Computed values

amorphous InGaZnO4 of low density (5.24 g/cm³), Zn atom (bonded to 4 O; 3.16 Å from the defect) at an O vacancy (charge 0; the missing O was bonded to 1 Ga and 2 Zn; nearest metals Ga at 1.4 Å, Zn at 1.6 Å, Zn at 2.4 Å, Zn at 3.2 Å and In at 3.5 Å) by r2SCAN (remark: not checked against measurements; a learned potential made the glass; with the core hole its sign may differ) -> initial-state Zn 1s binding energy relative to the average for zinc in the defect-free film -0.01 eV, Zn 1s BE shift (initial state only, same atom, defective minus pristine) 0.06 eV